Simulation summary

We ran r2SCAN meta-GGA on rhombohedral Al<sub>6</sub>HgAg<sub>6</sub>O<sub>13</sub> (space group R-3) and found that its mean atomic volume is 11.4 Å^3/atom.
We ran r2SCAN meta-GGA on tetragonal iron diantimonide (space group I4/mcm) and found that its crystal density is 8.07 g cm⁻³, its energy relative to the most stable decomposition products is 247 meV per atom, its cohesive energy E<sub>c</sub> is 3.00 eV atom⁻¹ and its electronic density of states at the Fermi level N(E<sub>F</sub>) is 0.45 per eV per atom. Experiment gives FeSb2 (marcasite, Pnnm) a density of 8.27 g/cm³ (from X-ray cell).
When trigonal Ti<sub>4</sub>PdTe<sub>8</sub> (space group P3m1) is calculated with r2SCAN meta-GGA, the elastic shear modulus is 19 GPa and the elastic modulus is 49 GPa.
When the (311) surface of CaPd2Ga (space group Fm-3m) is calculated with r2SCAN meta-GGA (remark: perhaps lowered by a distortion), the E<sub>surf</sub> is 0.75 J/m².
When a (0001)-oriented trigonal Zr<sub>6</sub>CO<sub>2</sub> surface (space group P-31m) is calculated with r2SCAN meta-GGA, the work function φ is 3.83 eV.
When orthorhombic Nb<sub>2</sub>Hg<sub>2</sub>O<sub>7</sub> (space group Ima2) is calculated with r2SCAN meta-GGA, the net magnetization is 0.00 Bohr magnetons per atom.
When cubic PbBa<sub>3</sub>Se<sub>4</sub> (space group Pm-3m) is calculated with r2SCAN+rVV10, the elastic shear modulus is 23 GPa and the elastic modulus is 59 GPa.
When the (20-21) surface of Ti2InN (space group P63/mmc) is calculated with r2SCAN meta-GGA, the E<sub>surf</sub> is 1.63 J/m².